Simulation summary

formula & case & functional & ΔE_mix vs. isostructural 2D AsSbCl3I3 and 2D AsSbBr3I3 [meV/atom] \\
\hline
AsSbBrCl2I3 & sheet & PBE & 1.113 \\